PBEsol+SOC run on hexagonal vanadium(II) sulfide in P-6m2 finished: calculated VBM–CBM gap = 0.00 eV
HSE06 run on SnGeO4 in I41md, (100) surface, 9.8 Å film finished: calculated VBM–CBM gap = 2.53 eV
GW (G0W0@r2SCAN) run on tetragonal Na4H8InBO8Cl2 in P-4m2 finished: calculated VBM–CBM gap = 6.91 eV
HSE06 run on La4AlInO in I4mm finished: calculated VBM–CBM gap = 0.00 eV
r2SCAN0 run on MgCd2Te3 in Cc finished: calculated VBM–CBM gap = 3.04 eV
HSE06 run on orthorhombic In2PSb(1 1 0) surface in Amm2, film thickness 9.1 Å finished: calculated VBM–CBM gap = 0.00 eV
r2SCAN+D3(BJ)-ATM run on monoclinic Zn2CdMgSe4(0 1 0) surface in Cm, film thickness 10.3 Å finished: calculated VBM–CBM gap = 2.29 eV
HISS run on cubic Pb3ZnSe4 in Pm-3m finished: calculated VBM–CBM gap = 0.00 eV
HISS run on orthorhombic Zn3Mg2SSe4 in Imm2 finished: calculated VBM–CBM gap = 3.25 eV
HSE06 run on monoclinic HfCa3Sr3O8 in C2/m finished: calculated VBM–CBM gap = 5.36 eV
HSE12s run on tetragonal Sn2La4O(1 0 0) surface in I4/mmm, film thickness 7.2 Å finished: calculated VBM–CBM gap = 0.00 eV
PBEsol run on CdMg5S6, (010)-oriented film, roughly 11 Å in thickness, a {110} face of the cubic parent, outermost sulfur substituted with selenium finished: calculated VBM–CBM gap = 0.94 eV
HSE12+SOC run on orthorhombic PdCs2S2(1 0 0) surface in Cmc21, film thickness 3.7 Å finished: calculated VBM–CBM gap = 2.06 eV
OFR2 run on Zn2Al3MnS8 in R-3m finished: calculated VBM–CBM gap = 0.00 eV
OFR2 run on Sc3Hf in Pmmn finished: calculated VBM–CBM gap = 0.00 eV
HSE06 run on orthorhombic Mo6Ta5Hf(0 0 1) surface in Immm, film thickness 6.8 Å finished: calculated VBM–CBM gap = 0.00 eV
HSE12s run on rhombohedral Zn2Ca2SrSi2(11-20) surface in R-3m, film thickness 8.3 Å finished: calculated VBM–CBM gap = 0.00 eV
HSE06 run on monoclinic HgMgSe2 in C2/c finished: calculated VBM–CBM gap = 2.16 eV
HSEsol+SOC run on tetragonal Tl2Pd(1 0 1) surface in I4/mcm, film thickness 8.7 Å finished: calculated VBM–CBM gap = 0.00 eV [expt.: bulk Tl2Pd (C16, I4/mcm): band gap = 0 eV (a metal, no gap)]
HSE12 run on hexagonal Sn2Rh4YCa(11-20) surface in P-6m2, film thickness 4.4 Å finished: calculated VBM–CBM gap = 0.00 eV
HISS run on hexagonal yttrium selenide fluoride(11-20) surface in P63/mmc, film thickness 9.9 Å finished: calculated VBM–CBM gap = 3.56 eV
PBEsol run on rhombohedral potassium metathioborate in R-3c finished: calculated VBM–CBM gap = 2.63 eV
HISS run on orthorhombic P4N6O in Pnnm finished: calculated VBM–CBM gap = 6.93 eV
optB88-vdW run on trigonal WTa2(0001) surface in P-3m1, film thickness 8.5 Å finished: calculated VBM–CBM gap = 0.00 eV